| Formula | Space group | Method | Result |
|---|---|---|---|
| Ir3PtCu2B3 | Amm2 | DFT-r2SCAN | V_zz(Pt) -2.56 ×10²¹ V/m²; EFG asymmetry parameter η at the Pt site 0.92 |
| AlFe2GaHf2Ir2 | P-4m2 | DFT-r2SCAN | V_zz(Ir) -1.74 ×10²¹ V/m²; EFG asymmetry parameter η at the Ir site 0.89; Ir NQCC (absolute value) 34.3 MHz; highest Ir NQR frequency 19.2 MHz |
| AuCLa2Mn | P4/mmm | DFT-r2SCAN | V_zz(Au) 7.02 ×10²¹ V/m²; EFG asymmetry parameter η at the Au site 0.00; Au NQCC (absolute value) 92.8 MHz; highest Au NQR frequency 46.4 MHz |
| HgI2Pb | R3m | r2SCAN+rVV10 | V_zz(Pb) 1.04 ×10²¹ V/m²; V_zz(Hg) -1.79 ×10²¹ V/m²; EFG asymmetry parameter η at the Hg site 0.00; Hg NQCC (absolute value) 16.7 MHz; highest Hg NQR frequency 8.37 MHz |
| orthorhombic perovskite NaO3Os | - | DFT-r2SCAN | V_zz(Os) -1.21 ×10²¹ V/m²; EFG asymmetry parameter η at the Os site 0.80 |
| Al4Ni3Pt | R3 | DFT-r2SCAN | V_zz(Pt) 0.08 ×10²¹ V/m²; EFG asymmetry parameter η at the Pt site 0.00 |
| IrNi2Sr2 | C2/c | DFT-r2SCAN | V_zz(Ir) -8.09 ×10²¹ V/m²; EFG asymmetry parameter η at the Ir site 0.41; Ir NQCC (absolute value) 160 MHz; highest Ir NQR frequency 82.0 MHz |
| AuCa4Pd | P4/mmm | DFT-r2SCAN | V_zz(Au) -3.37 ×10²¹ V/m²; EFG asymmetry parameter η at the Au site 0.00; Au NQCC (absolute value) 44.5 MHz; highest Au NQR frequency 22.3 MHz |
| Ge3IrTe4Y8 | R-3m | r2SCAN+rVV10 | V_zz(Ir) -2.39 ×10²¹ V/m²; EFG asymmetry parameter η at the Ir site 0.00; Ir NQCC (absolute value) 47.2 MHz; highest Ir NQR frequency 23.6 MHz |
| Co3Cr8NiS16 | Pmm2 | DFT-r2SCAN | V_zz(Ni) 6.52 ×10²¹ V/m²; EFG asymmetry parameter η at the Ni site 0.30; Ni NQCC (absolute value) 25.5 MHz; highest Ni NQR frequency 13.0 MHz |
| AgCl6Cs2Hg | I4/mmm | r2SCAN+rVV10 | V_zz(Ag) -1.16 ×10²¹ V/m² |
| Pt2AuAl4 | C2/m | DFT-r2SCAN | V_zz(Pt) 29.8 ×10²¹ V/m²; EFG asymmetry parameter η at the Pt site 0.92; V_zz(Au) -38.5 ×10²¹ V/m²; EFG asymmetry parameter η at the Au site 0.55; Au NQCC (absolute value) 509 MHz; highest Au NQR frequency 267 MHz |
| AuIrBr4 | C2/c | r2SCAN+rVV10 | V_zz(Au) -36.7 ×10²¹ V/m²; EFG asymmetry parameter η at the Au site 0.04; Au NQCC (absolute value) 485 MHz; highest Au NQR frequency 242 MHz; V_zz(Ir) 5.28 ×10²¹ V/m²; EFG asymmetry parameter η at the Ir site 0.01 |
| Au2MgMn | P4/mmm | DFT-r2SCAN | V_zz(Au) -9.27 ×10²¹ V/m²; EFG asymmetry parameter η at the Au site 0.52; Au NQCC (absolute value) 123 MHz; highest Au NQR frequency 64.0 MHz |
| CoPd2Pt | P4/mmm | DFT-r2SCAN | V_zz(Pt) 0.25 ×10²¹ V/m²; EFG asymmetry parameter η at the Pt site 0.00 |
| Cl6HgPbSr | P-31c | r2SCAN+rVV10 | V_zz(Hg) 0.072 ×10²¹ V/m²; EFG asymmetry parameter η at the Hg site 0.00; Hg NQCC (absolute value) 0.671 MHz; highest Hg NQR frequency 0.335 MHz |
| Au5Pt | C2/m | DFT-r2SCAN | V_zz(Pt) -4.29 ×10²¹ V/m²; EFG asymmetry parameter η at the Pt site 0.25 |
| OOsSc3 | Cmcm | DFT-r2SCAN | V_zz(Os) 14.5 ×10²¹ V/m²; EFG asymmetry parameter η at the Os site 0.31; Os NQCC (absolute value) 302 MHz; highest Os NQR frequency 154 MHz |
| LaPtGa2Si | I4mm | DFT-r2SCAN | V_zz(Pt) -5.62 ×10²¹ V/m²; EFG asymmetry parameter η at the Pt site 0.00 |
| La4AuIn3 | P4/mmm | DFT-r2SCAN | V_zz(Au) 5.09 ×10²¹ V/m²; EFG asymmetry parameter η at the Au site 0.00; Au NQCC (absolute value) 67.3 MHz; highest Au NQR frequency 33.7 MHz |
| GaIrMg | I212121 | DFT-r2SCAN | V_zz(Ir) -30.0 ×10²¹ V/m²; EFG asymmetry parameter η at the Ir site 0.07 |
| Ag6AuBi | P4/mmm | DFT-r2SCAN | V_zz(Au) 3.69 ×10²¹ V/m²; EFG asymmetry parameter η at the Au site 0.00; Au NQCC (absolute value) 48.9 MHz; highest Au NQR frequency 24.4 MHz |
| ScZrAu2Ga2 | P-6m2 | DFT-r2SCAN | V_zz(Au) 19.5 ×10²¹ V/m²; EFG asymmetry parameter η at the Au site 0.00; Au NQCC (absolute value) 258 MHz; highest Au NQR frequency 129 MHz |
| Mg2PtAl3 | P63/mmc | DFT-r2SCAN | V_zz(Pt) -18.7 ×10²¹ V/m²; EFG asymmetry parameter η at the Pt site 0.00 |